Simulation summary

The point defect Mg_Y in cubic ScY₃O₆ (Ia3̄) was studied in r2SCAN with HSE06 band edges (remark: further charges may be stable), where its trap level Et − Ev (-/0) equals 1.17 eV and its trap depth Ec − Et (-/0) equals 4.20 eV.